First-principles data

RhIrO4 in Cmmm was studied in RPBE+SOC, where its density of states within about 0.2 eV of the Fermi energy equals 0.497 states/eV per atom.

Within GGA-PBEsol, CoFeB in Ima2 ((001) biaxial strain, ε = -0.8%) is found to have a density of states within about 0.2 eV of the Fermi energy of 0.745 states/eV per atom, a spin polarisation near the Fermi level of -24.21 %, a largest atomic spin magnetic moment of 1.915 μB, an energy relative to the unstrained structure of 1.643 meV per atom and a mean in-plane normal stress in the tension-positive convention of -3.737 GPa.

Within GGA-PBE, a nanosheet of titanium ditelluride (+3.6% in-plane biaxial strain) is found to have a density of states within about 0.2 eV of the Fermi energy of 0.411 states/eV per atom, an energy relative to the unstrained structure of 16.68 meV per atom and an avg. in-plane σ_2D (tension > 0) of 1.774 N/m.

Ta3W2Pt5 in P4/mmm ((001) biaxial strain, ε = -0.75%) was studied in GGA-PBE, where its density of states within about 0.2 eV of the Fermi energy equals 0.698 states/eV per atom, its energy relative to the unstrained structure equals 2.529 meV per atom and its mean in-plane normal stress in the tension-positive convention equals -3.473 GPa.

SrPd2As2 in I4/mmm ((001) biaxial strain, ε = +1%) was studied in revTPSS (remark: doubtful: the k-mesh, or the interpolation on it, may be too coarse), where its density of states within about 0.2 eV of the Fermi energy equals 0.393 states/eV per atom.

Within GGA-PBE, CoCu3Al5 in P2/m (under 2 GPa) is found to have a density of states within about 0.2 eV of the Fermi energy of 0.428 states/eV per atom and a spin polarisation near the Fermi level of -11.23 %.

A sheet of WReO6 (+1% biaxial strain in its plane) was studied in GGA-PBEsol, where its density of states within about 0.2 eV of the Fermi energy equals 0.246 states/eV per atom, its energy relative to the unstrained structure equals 3.405 meV per atom and its avg. in-plane σ_2D (tension > 0) equals 3.321 N/m.

Within GGA-PBE, PtV2P2Br2 in C2/m (ε_[100] = +2%, uniaxial) is found to have a density of states within about 0.2 eV of the Fermi energy of 0.510 states/eV per atom, an energy relative to the unstrained structure of 2.888 meV per atom and a longitudinal stress in uniaxial tension (+) or compression (−) of 2.565 GPa.

Hf2Ti2VN5 in Imm2 was studied in GGA-PBEsol, where its density of states within about 0.2 eV of the Fermi energy equals 0.509 states/eV per atom and its spin polarisation near the Fermi level equals 6.23 %.

MnPtNi2 in Cmmm was studied in GGA-PBEsol (remark: not the ground state), where its density of states within about 0.2 eV of the Fermi energy equals 0.898 states/eV per atom, its mean magnitude of the group velocity on the Fermi surface equals 3.163 10⁵ m/s, its spin polarisation near the Fermi level equals -4.39 %, its largest atomic spin magnetic moment equals 3.473 μB, its free-carrier plasma energy averaged over all directions equals 5.635 eV and its mean ρ_0 × λ over crystal directions equals 7.690 10⁻¹⁶ Ω m².

Within GGA-PBEsol, NiInSn in Cm (keeping the AuInSn lattice) (remark: doubtful) is found to have a density of states within about 0.2 eV of the Fermi energy of 0.553 states/eV per atom.

SnSb2S2Te2 in I-4m2 was studied in AM05, where its density of states within about 0.2 eV of the Fermi energy equals 0.385 states/eV per atom.

Within GGA-PBE, HfTaNb2C4 in Cmmm is found to have a density of states within about 0.2 eV of the Fermi energy of 0.332 states/eV per atom, a G_H of 205.6 GPa, a VRH-averaged elastic modulus E of 499.5 GPa, a Poisson's ratio (Hill) of 0.215, a v_L (polycrystal) of 7.281 km/s and a polycrystalline shear wave velocity of 4.388 km/s.

Within DFT-LDA, Ag3In3Sn2 in Pm is found to have a density of states within about 0.2 eV of the Fermi energy of 0.363 states/eV per atom.

NbWS3Se in P3m1 was studied in PBE+D3(BJ) (remark: doubtful: the average over energy may be far from the value at the Fermi level itself, and can even change the other way), where its density of states within about 0.2 eV of the Fermi energy equals 0.451 states/eV per atom.

rock-salt scandium monosulfide in Fm-3m was studied in r2SCAN+rVV10, where its density of states within about 0.2 eV of the Fermi energy equals 0.511 states/eV per atom and its mean magnitude of the group velocity on the Fermi surface equals 7.588 10⁵ m/s.

Within GGA-PBE, WMoGe2Si2 in P4mm is found to have a density of states within about 0.2 eV of the Fermi energy of 0.165 states/eV per atom, a free-carrier plasma energy averaged over all directions of 2.459 eV, an unscreened plasma energy in the basal plane of 2.271 eV, a free-carrier plasma energy in the c direction of 2.796 eV, a mean ρ_0 × λ over crystal directions of 47.43 10⁻¹⁶ Ω m² and a resistivity–mean free path product in the basal plane of 55.09 10⁻¹⁶ Ω m².

Nb3Ir in Pm-3n was studied in MS2 (remark: doubtful: the k-mesh, or the interpolation on it, may be too coarse), where its density of states within about 0.2 eV of the Fermi energy equals 0.605 states/eV per atom.

tetragonal dimolybdenum boride was studied in GGA-PBEsol, where its density of states within about 0.2 eV of the Fermi energy equals 0.699 states/eV per atom.

IrCoNiAl3 in P4mm (keeping the IrPtNiAl3 lattice) was studied in GGA-PBEsol, where its density of states within about 0.2 eV of the Fermi energy equals 0.487 states/eV per atom, its spin polarisation near the Fermi level equals 5.64 %, its largest atomic spin magnetic moment equals 0.346 μB, its free-carrier plasma energy averaged over all directions equals 4.403 eV, its unscreened plasma energy in the basal plane equals 4.078 eV and its mean ρ_0 × λ over crystal directions equals 12.32 10⁻¹⁶ Ω m².

NbMo5 in Cmmm ((001) plane strained biaxially by +2%, remaining dimensions unchanged) was studied in RPBE, where its density of states within about 0.2 eV of the Fermi energy equals 0.556 states/eV per atom.

1T-titanium diselenide (under 2 GPa) was studied in r²SCAN, where its density of states within about 0.2 eV of the Fermi energy equals 0.253 states/eV per atom and its mean magnitude of the group velocity on the Fermi surface equals 4.303 10⁵ m/s.

Within SCAN, ZrTiSi2 in Pmmm is found to have a density of states within about 0.2 eV of the Fermi energy of 0.460 states/eV per atom and a mean magnitude of the group velocity on the Fermi surface of 4.734 10⁵ m/s.

Within GGA-PBEsol, hexagonal Ni2In in P6_3/mmc (remark: doubtful) is found to have a density of states within about 0.2 eV of the Fermi energy of 0.624 states/eV per atom.

Within r²SCAN, TaRuIrCo in Pmmm (-0.5% biaxial strain in the (100) plane) is found to have a density of states within about 0.2 eV of the Fermi energy of 0.757 states/eV per atom, a mean magnitude of the group velocity on the Fermi surface of 4.198 10⁵ m/s, an energy relative to the unstrained structure of 0.870 meV per atom and a mean in-plane normal stress in the tension-positive convention of -2.050 GPa.

Within GGA-PBE, Ru7Ni3 in Amm2 ((100) biaxial strain, ε = -1.6%) is found to have a density of states within about 0.2 eV of the Fermi energy of 1.117 states/eV per atom, an energy relative to the unstrained structure of 12.64 meV per atom and a mean in-plane normal stress in the tension-positive convention of -9.863 GPa.

ZrCrN2 in P4/mmm ((001) biaxial strain, ε = +2.25%) was studied in GGA-PBEsol, where its density of states within about 0.2 eV of the Fermi energy equals 0.379 states/eV per atom, its mean magnitude of the group velocity on the Fermi surface equals 5.425 10⁵ m/s, its spin polarisation near the Fermi level equals 26.99 %, its largest atomic spin magnetic moment equals 2.627 μB, its energy relative to the unstrained structure equals 17.67 meV per atom and its mean in-plane normal stress in the tension-positive convention equals 11.72 GPa.

Within GGA-PBE, niobium mononitride in P6_3mc is found to have a density of states within about 0.2 eV of the Fermi energy of 0.298 states/eV per atom, a mean magnitude of the group velocity on the Fermi surface of 3.185 10⁵ m/s and an energy relative to the rock-salt phase of 207.8 meV per atom.

Within WC, CrTiHfN3 in I4mm is found to have a density of states within about 0.2 eV of the Fermi energy of 0.353 states/eV per atom, a spin polarisation near the Fermi level of -11.17 % and a largest atomic spin magnetic moment of 2.113 μB.

Within GGA-PBEsol, Pd2Au3In2Sn3 in P2/m is found to have a density of states within about 0.2 eV of the Fermi energy of 0.404 states/eV per atom.

CoBN2 in P-3m1 (under 8 GPa) was studied in r2SCAN+rVV10, where its density of states within about 0.2 eV of the Fermi energy equals 0.302 states/eV per atom.

Within DFT-LDA, LiMgPtSn in F-43m is found to have a density of states within about 0.2 eV of the Fermi energy of 0.270 states/eV per atom and a mean magnitude of the group velocity on the Fermi surface of 9.669 10⁵ m/s.